Simulation summary

NbMoS2Se2 (P-6m2, no. 187), Sb_Nb, on 1 of 4 sublattice sites by r2SCAN+rVV10 (remark: doubtful) -> density of states within about 0.4 eV of the Fermi energy 0.249 states/eV per atom